According to DFT-HSE06, ordered Cs₀.₅Li₀.₅AgCl₂ (space group I-42m) has a theoretical band gap of 3.20 eV.
At the DFT-r2SCAN level, LaYO2(O2) (space group Cm) shows an electron density of states mass of 3.2 m_e, an effective density of conduction states at 300 K of 1.4e+20 per cm³, a distance to the next conduction band of 0.66 eV, a hole mass of 2.5 m_e, a hole density of states mass of 5.8 m_e and an effective density of valence states at 300 K of 3.5e+20 per cm³.
According to DFT-r2SCAN, the Ca-Y-Pt-In compound CaYPt₄In₂ (space group P-6m2) has a formation energy of -0.95 eV/atom.
According to r2SCAN shifted to the HSE06 gap, K₂GeO₂S (space group C2/m) has a refractive index at 589 nm (along b) of 1.68, a refractive index at 589 nm (nearly perpendicular to the ab plane) of 1.73 and a refractive index at 589 nm (at 6° from a) of 1.87.
At the DFT-r2SCAN level, the strontium magnesium silver germanide SrMgAg₂Ge (space group Imm2) shows a volume of 23.1 Å³/atom.
According to DFT-r2SCAN, the Ca-La-Y-Ru compound CaLa₂YRu (space group P4/mmm) has a unscreened plasma energy of free electrons of 3.12 eV, a least unscreened plasma energy over polarisations of 3.02 eV, a lowest plasmon of 10.20 eV, a plasmonic quality −ε1/ε2 at 633 nm of 0.23, a sunlight absorbed by an opaque piece of 42 % and a daylight through a 10 nm film of 31 %.
At the DFT-r2SCAN level, Cu₂C₂N₃H₂Cl₂ (space group Imma) shows an electrons per atom (filled shells, Cu 3d) of 9.5, a band centre from the Fermi level (filled shells, Cu 3d) of -2.02 eV, an electrons per atom (filled shells, C 2p) of 2.5, a band centre from the Fermi level (filled shells, C 2p) of -6.75 eV, an electrons per atom (filled shells, N 2p) of 3.6 and a band centre from the Fermi level (filled shells, N 2p) of -6.24 eV.
According to DFT-r2SCAN, the cesium scandium fluoride Cs₂ScF₅ (space group P4/mmm) has an energy above hull of 19 meV/atom, a cohesive energy of 4.91 eV/atom and a density of 3.66 g/cm³.
At the r2SCAN+rVV10 level, Nb2S (space group P4/nmm) shows a bulk modulus of 101 GPa.
At the DFT-r2SCAN level, Ca2PtZn7 (space group P-4m2) shows an electrons per atom (filled shells, Pt 5d) of 9.4, a band centre from the Fermi level (filled shells, Pt 5d) of -3.20 eV, an electrons per atom (filled shells, Zn 3d) of 10 and a band centre from the Fermi level (filled shells, Zn 3d) of -7.49 eV.
According to r2SCAN+rVV10, the strontium magnesium phosphide Sr₂MgP₂ (space group Cmc2₁) has an electron density of states mass of 0.51 m_e, an effective density of conduction states at 300 K of 9.1e+18 per cm³, a distance to the next conduction band of 0.78 eV, a hole mass of 0.99 m_e, a hole density of states mass of 1.0 m_e and an effective density of valence states at 300 K of 2.6e+19 per cm³.
At the r2SCAN+SOC level, Sc2CF2 (space group R-3m) shows a r2SCAN gap with the coupling of 1.23 eV.
According to r2SCAN shifted to the HSE06 gap+SOC, ordered Bi₂Se₁.₅S₁.₅ (space group Pmc2₁) has a theoretical onset above band gap of 0.12 eV, an onset of direct absorption at 10 per μm of 1.65 eV, a direct absorption at 589 nm of 33 per μm and an efficiency of an ideal solar cell 0.5 μm thick by direct absorption of 29.8 %.
According to DFT-r2SCAN, the Ta-W compound TaW₃ (space group P2/m) has an elastic constant (C44) of 131 GPa, an elastic constant (C55) of 140 GPa, an elastic constant (C66) of 138 GPa, an elastic constant (C15) of 2.2 GPa, an elastic constant (C25) of 15.3 GPa and an elastic constant (C35) of -14.7 GPa.
According to DFT-r2SCAN, CaLaPd5Ga2 (space group P4/mmm) has a colour CIELAB (L*) of 79, a colour CIELAB (a*) of -4, a colour CIELAB (b*) of 3 and a colour CIELAB (C*) of 5.
According to DFT-r2SCAN, Sc5IrGa2 (space group I4/mcm) has a permittivity at 633 nm (ε1) of -2.5 and a permittivity at 633 nm (ε2) of 14.